With r2SCAN+rVV10, we obtain for HfS2 monolayer in contact with Ti(11-20) (remark: the sheet didn't stay whole) an ideal work of separation (unrelaxed) of 3.60 J/m2, an interlayer distance of 1.38 Å, a contact work function of 3.26 eV and a vacuum level change (sheet-covered minus bare surface) of 1.82 eV.
Calculations on MoSe2 monolayer in contact with Tl(0001) with r2SCAN+rVV10 yield an ideal work of separation (unrelaxed) of 0.476 J/m2, an interlayer distance of 3.17 Å, a contact work function of 3.52 eV and a vacuum level change (sheet-covered minus bare surface) of 0.642 eV.
With r2SCAN+rVV10, we obtain for α-In2Se3 monolayer (octahedral In down) in contact with ZrSiSe an ideal work of separation (unrelaxed) of 0.305 J/m2, an interlayer distance of 3.19 Å, a contact work function of 4.87 eV and a vacuum level change (sheet-covered minus bare surface) of -0.908 eV.
With r2SCAN+rVV10, we obtain for HfSe2 monolayer in contact with Pt(100) (remark: the sheet didn't stay whole) an ideal work of separation (unrelaxed) of 2.15 J/m2, an interlayer distance of 2.34 Å, a contact work function of 5.81 eV and a vacuum level change (sheet-covered minus bare surface) of -0.667 eV.
Calculations on monolayer phosphorene on Td-WTe2 with r2SCAN+rVV10 yield an ideal work of separation (unrelaxed) of 0.297 J/m2, an interlayer distance of 3.42 Å, a contact work function of 4.68 eV and a vacuum level change (sheet-covered minus bare surface) of 0.144 eV.
Calculations on MoSSe monolayer (Se side down) in contact with Mo(111) with r2SCAN+rVV10 yield an ideal work of separation (unrelaxed) of 1.59 J/m2, an interlayer distance of 2.05 Å, a contact work function of 4.03 eV and a vacuum level change (sheet-covered minus bare surface) of 1.02 eV.
Calculations on GaTe monolayer in contact with Ru(10-10) with r2SCAN+rVV10 (remark: the sheet didn't stay whole) yield an ideal work of separation (unrelaxed) of 3.33 J/m2, an interlayer distance of 1.82 Å, a contact work function of 4.83 eV and a vacuum level change (sheet-covered minus bare surface) of -0.351 eV.
Calculations on ZrS2 monolayer in contact with VTe2 with r2SCAN+rVV10 yield an ideal work of separation (unrelaxed) of 0.289 J/m2, an interlayer distance of 3.37 Å, a contact work function of 4.83 eV and a vacuum level change (sheet-covered minus bare surface) of 0.505 eV.
With r2SCAN+rVV10, we obtain for GeSe monolayer in contact with As(0001) an ideal work of separation (unrelaxed) of 0.345 J/m2, an interlayer distance of 3.20 Å, a contact work function of 4.48 eV and a vacuum level change (sheet-covered minus bare surface) of 0.0240 eV.
Calculations on monolayer GaSe on Hf(0001) with r2SCAN+rVV10 (remark: the sheet didn't stay whole) yield an ideal work of separation (unrelaxed) of 3.78 J/m2, an interlayer distance of 2.24 Å, a contact work function of 4.50 eV and a vacuum level change (sheet-covered minus bare surface) of 0.384 eV.
With r2SCAN+rVV10, we obtain for PtS2 monolayer in contact with NbSe2 an ideal work of separation (unrelaxed) of 0.331 J/m2, an interlayer distance of 3.05 Å, a contact work function of 5.80 eV and a vacuum level change (sheet-covered minus bare surface) of -0.0845 eV.
Calculations on MoTe2 monolayer in contact with RuO2(110) with r2SCAN+rVV10 yield an ideal work of separation (unrelaxed) of 0.523 J/m2, an interlayer distance of 2.33 Å, a contact work function of 5.47 eV and a vacuum level change (sheet-covered minus bare surface) of -0.729 eV.
With r2SCAN+rVV10, we obtain for TiS3 monolayer in contact with 1T-TaSe2 an ideal work of separation (unrelaxed) of 0.304 J/m2, an interlayer distance of 3.33 Å, a contact work function of 4.83 eV and a vacuum level change (sheet-covered minus bare surface) of 0.301 eV.
With r2SCAN+rVV10, we obtain for SnSe monolayer in contact with Os(0001) (remark: the sheet didn't stay whole) an ideal work of separation (unrelaxed) of 2.60 J/m2, an interlayer distance of 2.46 Å, a contact work function of 5.42 eV and a vacuum level change (sheet-covered minus bare surface) of -1.08 eV.
With r2SCAN+rVV10, we obtain for WSSe monolayer (Se side down) in contact with As(0001) an ideal work of separation (unrelaxed) of 0.258 J/m2, an interlayer distance of 3.64 Å, a contact work function of 4.34 eV and a vacuum level change (sheet-covered minus bare surface) of 0.638 eV.
With r2SCAN+rVV10, we obtain for BiOI monolayer in contact with NbS2 an ideal work of separation (unrelaxed) of 0.241 J/m2, an interlayer distance of 3.47 Å, a contact work function of 6.30 eV and a vacuum level change (sheet-covered minus bare surface) of -0.210 eV.